{"formula": "ZrTe2 (zirconium(IV) telluride)", "sg": "P63mc, hexagonal", "xc": "r²SCAN+rVV10", "Zr 4d PDOS at E_F (states/eV/Zr atom)": 0.42, "Te 5s PDOS at E_F (states/eV/Te atom)": 0.005, "Te 5p PDOS at E_F (states/eV/Te atom)": 0.099}